Calculated properties

Ca₂Pd₆As₃ [P6̄2m] / r2SCAN / EFG Vzz (Ca): 1.28 ×10²¹ V/m² / electric field gradient asymmetry η at the calcium nucleus: 0.00 / Ca quadrupolar coupling constant CQ (absolute value): 1.27 MHz / frequency of the uppermost Ca NQR line: 0.271 MHz / EFG Vzz (As): 1.83 ×10²¹ V/m² / electric field gradient asymmetry η at the arsenic nucleus: 0.81
Y₈P₃Te₄S [R3̄m] / r²SCAN+rVV10 / electronic density of states N(EF) with SO coupling: 0.32 per eV per atom